DFT results

CaThIBr$_{5}$ (P1, #1) / rVV10 (remark: doubtful) / hole effective mass (harmonic mean over directions): 2.828 m0